First-principles data

LiAuNpTe3 (Cmcm) was studied in HSE06, where its computed energy gap equals 0.00 eV. Within HSE06, ScPd2Sb (I4/mmm) is found to have a computed energy gap of 0.00 eV.